Task: estimate the HSE06 result for In4P3As in R-3m.
Answer: ΔEf -0.04 eV per atom

Task: estimate the HSE06+D3(BJ) result for HfZrTiTe5S in #1.
Answer: ΔEf -1.06 eV per atom

Q: What does r²SCAN give for Al2S2Se in #9?
A: The ΔEf is -1.18 eV per atom.

Q: What does PBEsol give for the calcium ruthenium zinc boride CaRu2Zn2B in #123?
A: The ΔEf is -0.21 eV per atom.

Task: estimate the HSE06 result for MgY2Ag in P4/mmm.
Answer: ΔEf -0.24 eV per atom

Task: estimate the optPBE-vdW result for the molybdenum indium gallium oxide Mo2InGaO6 in #6.
Answer: ΔEf -1.64 eV per atom

Q: What does WC give for the calcium lead gallium oxide CaPbGa2O5 in #8 (remark: doubtful: it includes the strain energy of another functional's geometry)?
A: The ΔEf is -1.91 eV per atom.

Task: estimate the LDA result for Cd3AlGa2Sb3Te3 in #8 (remark: doubtful: it includes the strain energy of another functional's geometry).
Answer: ΔEf -0.21 eV per atom

Task: estimate the r²SCAN+D3(BJ) result for LaRu2Si2N in I4/mmm.
Answer: ΔEf -1.05 eV per atom

Task: estimate the SG4 result for KRbAg2ZrTe4 in P2.
Answer: ΔEf -0.69 eV per atom

Q: What does r²SCAN give for the lithium indium chloride Li2InCl3 in #71?
A: The ΔEf is -1.67 eV per atom.

Q: What does PBEsol give for the strontium bismuth hydride Sr2BiH2 in #139?
A: The ΔEf is -0.73 eV per atom.

Task: estimate the SCAN result for MgPt3Ag2 intermetallic in #164 (remark: doubtful: it includes the strain energy of another functional's geometry).
Answer: ΔEf -0.21 eV per atom

Task: estimate the PET-MAD-S 1.6 (machine-learned potential) result for Ti2MoPd in P4/mmm.
Answer: ΔEf -0.45 eV per atom

Task: estimate the r²SCAN result for the titanium silicide Ti3Si2 in #127.
Answer: ΔEf -0.81 eV per atom

Task: estimate the optB86b-vdW result for HgB2C8As8 in #164.
Answer: ΔEf 1.35 eV per atom

Task: estimate the HSE06 result for Hf3AuCu2 intermetallic in #123.
Answer: ΔEf -0.16 eV per atom

Task: estimate the PBEsol result for A15 Zr3Sn in #223.
Answer: ΔEf -0.43 eV per atom

Task: estimate the r²SCAN result for the barium copper nitride Ba2CuN2 in #139.
Answer: ΔEf -0.46 eV per atom

Q: What does r²SCAN give for NaNbS3 in R-3?
A: The ΔEf is -1.20 eV per atom.

Q: What does r²SCAN give for Sr2Mn3As2O2 in #119?
A: The ΔEf is -1.68 eV per atom.

Task: estimate the RPA@r²SCAN result for TiRhPtIn intermetallic in #119.
Answer: ΔEf -0.77 eV per atom

Q: What does PBEsol give for Ca2SbBr in #123?
A: The ΔEf is -1.43 eV per atom.

Task: estimate the r²SCAN+D3(BJ)-ATM result for LuCdPO in #166.
Answer: ΔEf -1.87 eV per atom